Simulation summary

| crystal | space group | system | theory | remark | result |
|---|---|---|---|---|---|
| α-Al2O3 | R-3c | C on O's site next to Mg on Al's site, charge +1, atom: O with 1 C at 1.59 Å, 2 Al at 1.87 to 1.98 Å and 1 Mg at 2.04 Å, 1.6 Å from the defect | DFT (r2SCAN) | - | ground-state partial charge on oxygen from Bader analysis -1.39 e; change in O Bader charge relative to the perfect crystal 0.28 e |
| bixbyite In2O3 | Ia-3 | Mo on In's site next to a vacancy of In, on the In site with 6 O neighbours at a mean 2.18 Å and the In site with 6 O neighbours at a mean 2.19 Å, net spin 1 μB at charge +1 and 0 μB at charge 0 | DD-r2SCAN + one-dimensional multiphonon theory with HSE06 coupling | one charge is never the lowest (negative U); the host also self-traps holes; from an extrapolated curve; such values missed their lab check badly, and real capture can be far faster | σ_p (direct multiphonon, 300 K, q = 0) 1.2e-15 cm² |
| wurtzite AlN(0001) slab between two CoAl(110) contacts held at equal potential | - | 8 cation planes thick, CsCl-type CoAl strained to fit the film, abrupt single-domain model, polarized from bottom to top, with one N vacancy in the outermost layer at the top interface, one per 42 Å², neutral cell | LDA on r2SCAN+rVV10 geometries | not checked against measurements; an energy is sensitive to spin; includes a slide or shear of the stack | E_f(vacancy) (vs. N2 at 0 K, uncorrected) 3.55 eV |
| H-terminated Ge(001)-(2×1) except at the reaction site | - | reaction SiHCl3(g) → SiHCl2* + Cl* (dissociative adsorption; SiHCl2 goes to the Ge atom and Cl to the Sn atom) at the two atoms of one dimer (bare Ge and bare Sn), surface cell area 2.56 nm² | HSE06-D3(BJ)//r2SCAN+rVV10 | r2SCAN+rVV10 missed its lab check on barriers | activation barrier from the adsorbed state 0.63 eV; transition-state energy relative to the separated reactants 0.01 eV; reverse activation barrier E_a(rev) 1.71 eV; energetic span δE, max(E_j − E_i) with state j after state i 0.63 eV |
| hydroxylated monoclinic HfO2(001), with 7.6 bridging OH per nm², then modified (OH replaced by Br: 5.7 per nm²) | - | recoil ejection of HfBr from the surface, kick along the outward surface normal applied to HfBr as a unit, bridging ligands included, 4 Hf-O, 1 Hf-Br and 1 Br-Hf surface bonds, Hf 2.67 Å beneath the topmost atom, 1.06 nm² supercell, T = 0 K | DFT (r2SCAN) | - | average Hf-O bond length to the surface before the kick 2.06 Å; Hf–Br bond length to the surface before the recoil 2.85 Å; Br–Hf bond length to the surface before the recoil 2.96 Å; Hf-Br bond length within the group before the kick 2.61 Å; net charge of the group from Bader analysis before the impulse 1.88 e; Bader charge on the kicked Hf atom before the kick 2.49 e |
| germanium (Ge) | - | substitutional Pt impurity, at the measured lattice, charge -1, spin 1/2, about Cs symmetry, nucleus: Ge with 1 Pt at 2.39 Å and 3 Ge at 2.44 to 2.49 Å, 2.39 Å from the atom with the most spin, mean of 2 alike | PBEsol on HSE06 geometries | not a gapped ground state in this method; sensitive to the k-mesh | local spin population from Voronoi analysis 0.049 electrons |
| polar o-phase (Pca21) ZrO2 (111) layer between two grounded Au (111) contacts | - | 6 cation layers, mismatch taken up by straining the fcc Au, abrupt interfaces, no domain walls, P = 0 taken at cubic fluorite | TASK on r2SCAN+rVV10 geometries | the same calculation in r2SCAN+rVV10 missed its lab check; the electrode is strained by up to 6.8%; an electrode reconstructed; includes any change in the interface's bonding | ΔΦ_B for electrons (P away from electrode − P toward electrode) 0.40 eV |
| indium impurity at the CSL Σ5 (310)[001] symmetric tilt boundary in fcc iridium | - | one solute per 0.94 nm² of boundary area | RPBE | only its sign in r2SCAN was checked against measurements | Rice-Wang ΔW_sep per solute, most favorable free-surface site on either side of the fracture (< 0 embrittling) -1.45 eV |
| OsAl | Pm-3m, cubic | Sn in solid solution, chemical potentials bounded by the elemental phases or spontaneous vacancy formation, competing compounds not considered | RPBE on r2SCAN geometries | the same calculation in r2SCAN missed its lab check; this route is in doubt | Os-rich equilibrium activation enthalpy of diffusion via V_Os, with its most stable site as the zero of energy 4.09 eV; Os-rich equilibrium activation enthalpy of diffusion via V_Al, with its most stable site as the zero of energy 5.39 eV; Al-rich equilibrium activation enthalpy of diffusion via V_Os, with its most stable site as the zero of energy 3.21 eV; Al-rich equilibrium activation enthalpy of diffusion via V_Al, with its most stable site as the zero of energy 7.41 eV |
| amorphous indium gallium zinc oxide with an atomic ratio of In:Ga:Zn = 1:4:1 | - | Ga atom (bonded to 4 O; 2.76 Å from the defect) at an O vacancy (charge +2; the missing O was bonded to 2 Ga and 1 Zn; nearest metals Ga at 2.1 Å, Ga at 2.4 Å, Ga at 2.8 Å, Ga at 3.0 Å and Zn at 3.2 Å) | HSE06 on r2SCAN geometries | such values missed their lab check; a learned potential made the glass | ⁷¹Ga quadrupolar coupling constant C_Q 14.3 MHz |
| hafnon (hafnium(IV) silicate) | - | Si–Si complex (Si_Hf–Si_Hf), charge +3, C1 symmetry, local vibrational mode: the 2nd highest of 4 found about its light atoms, in a phonon gap | DFT (r2SCAN) | its lab check passed, but had no case like this; further local modes may be missing | vibrational frequency in the harmonic approximation 747 cm⁻¹; harmonic frequency with ³⁰Si replacing ²⁸Si at both Si sites of the defect 742 cm⁻¹ |
| bare Al(111) | - | ordered monolayer of the amine C6H7N (R-NH2 → RNH2*, R = phenyl), 3.63 molecules per nm², 1 per cell | BEEF-vdW on rev-vdW-DF2 geometries | not checked against measurements | work function of the surface without the monolayer 4.29 eV |
| antipolar Pbca Hf0.5Zr0.5O2 (100) slab in vacuum (6 cation layers) | - | indices in the a, b, c = 10.0, 5.2, 5.1 Å setting, Hf/Zr alternating plane by plane, after adsorption of 2 HF per side per 27 Å² cell | one-shot HSE06 on r2SCAN+rVV10 orbitals and geometries | not checked against measurements; the bare film is only metastable | reaction energy per HF taken up by the bare film (negative if exothermic) -2.202 eV |
| hydroxylated α-cristobalite SiO2(101) with 4.9 single silanols per nm² | - | reaction O-Fe(iPr-amd)* + H2S → O-Fe(SH)* + HiPr-amd (co-reactant's ligand exchange; following O-H* + Fe(iPr-amd)2 → O-Fe(iPr-amd)* + HiPr-amd; the grafted Fe is bonded to one O and one OH of the surface; iPr-amd = N,N'-diisopropylacetamidinato), surface cell area 1.63 nm² | r2SCAN+rVV10 | - | Fe-S internuclear distance across the new bond in the optimized product structure 2.23 Å |
| near-interface V_Ga, fully strained (pseudomorphic) Al0.25Ga0.75N on GaN(0001) | - | 3.5 Å into the Al0.25Ga0.75N from interface 2, the N face, (000-1), of GaN against Al0.25Ga0.75N, at a site bonded to 4 N, Fermi level at the VBM of GaN, against α-Ga | HISS | one site in one model; a broken-symmetry spin state; a hybrid's energy for a metal is a doubtful reference; not checked against measurements | formation energy of the +1 charge state 6.78 eV |
| CH3I* → CH3* + I* on Co/Si-terminated CoSi2(110) | - | - | r2SCAN+rVV10//rev-vdW-DF2 | the same calculation in rev-vdW-DF2 missed its lab check | intrinsic activation energy of the surface step, from the adsorbed reactant 0.81 eV; TS energy vs. gas-phase reactant -0.08 eV |
| first transition state for Si–N bond cleavage in SiF3-NHCH3 (SiCN cluster model) by HF in water | - | 3 further explicit waters, etchant at 1 mol/L, associative path; at this point: Si-F forms and 2 H transfers | B3LYP-D4/C-PCM | - | Si–N_LG distance (LG: leaving group) 1.688 Å; magnitude of the imaginary frequency ν‡ 156 cm⁻¹; forming Si–F bond distance 2.343 Å; angle between the incoming and leaving groups at the reaction center 80 deg |
| interstitially incorporated O close to where the HfO2/SiO2 stack meets a strained Si0.75Ge0.25(001) layer pseudomorphic to Si | - | 0.9 Å into amorphous SiO2 from interface 1, the upper Si0.75Ge0.25(001) face against SiO2, bonded to 2 Si at charge 0 and to 2 Si at charge -2 | hybrid DFT (HSE06) | one site in one model; its rebonding leaves an atom further out short of a bond; the defect moves or rebonds away from this site | net magnetic moment (spin only) in charge state -1 1 μ_B; d(O–Si), shortest bond of the O atom, q = -1 1.612 Å; atomic charge of O in the intrinsic atomic orbital basis, charge state -1 -0.92 e; largest local magnetic moment by Hirshfeld analysis, on Si, charge state -1 0.40 μ_B |
| 4H-SiC | P63mc | S on C's site next to interstitial N, on the hexagonal site of C, net spin 1 μB at charge 0 and 0 μB at charge -1, in a metastable form at charge 0 | DFT (r2SCAN) | one charge is never the lowest (negative U) | offset ΔQ of the potential energy curve minima for charge states 0 and -1 1.09 amu^½ Å; largest atomic displacement between the 0 and -1 charge states 0.09 Å |
| a-HfO2/1L-WS2 heterostructure | - | S atom (bonded to 3 W at 2.37 Å; 3.2 Å from the defect's centre; 1.4 Å into the monolayer WS2 from the other interface) at an S vacancy (charge 0; 1.5 Å into the monolayer WS2 from the interface) in a stack | HSE06 on HSE06+D3(BJ) geometries | one small model of the interface | net charge on S from ground-state IAO population analysis -0.17 e |
| rutile titanium(IV) oxide | - | Hg atom occupying a Ti lattice site, total spin moment of 0 μB in the +2 charge state and 1 μB in the +1 charge state | DFT (r2SCAN) | one charge is never the lowest (negative U); depends on the cell's size; such values missed their lab check | emission FWHM at 0 K for electron capture in charge state +2 0.55 eV |
| Si3N4 on Si(001) | - | N atom (bonded to 3 Si at 1.73 to 1.74 Å; 2.8 Å from the defect's centre; 3.7 Å into the amorphous Si3N4 from the other interface) at an N vacancy (charge 0; spin moment 1 μB; 4.3 Å into the amorphous Si3N4 from the interface) in a stack | PBEsol ΔSCF on HSE06 geometries | atoms' shifts narrowly missed their lab check; one small model of the interface; the mean of any spin-split line | N 1s BE shift (reference: mean peak position inside the amorphous Si3N4, defect absent) 0.05 eV |
| InAl7N8 | Cm | Ba on Al's site, an ordered alloy, on the 2a site with 4 N neighbours at a mean 1.91 Å | DD-RSH-CAM | this method missed its lab check on levels | emission FWHM at 300 K for electron capture in charge state 0 0.57 eV |
| O substituting for N at the 180° domain wall on (11-20) in wurtzite GaN | - | a-plane (armchair) inversion domain boundary, q = +1, one defect in every 114 Å² of boundary, no bowing during motion | PBEsol on r2SCAN+rVV10 geometries | not checked against measurements; uncorrected for its images' field, which can attract the wall | domain-wall step barrier through the defect, easier direction 2.027 eV; ΔE‡ of the domain-wall step through the defect, harder direction 2.028 eV; ΔE_barrier for the DW to pass the defect, overall, easier direction 2.339 eV; largest overall uphill energy for the domain wall to get past the defect, harder of the two directions 2.340 eV |